Calculated properties

With r²SCAN, we obtain for Al on Si's site next to O on C's site in 4H-SiC (P63mc) (4H polytype, charge -1, on the Si site with 4 C at 1.88 to 1.89 Å and the C site with 4 Si at 1.88 to 1.90 Å) (remark: such values missed their lab check) a C 1s EB(defective) − EB(pristine) in the initial-state picture for an atom 3.7 Å from the defect centre of -0.64 eV and a C 1s EB(defective) − EB(pristine) in the initial-state picture for an atom 3.8 Å from the defect centre of -0.07 eV.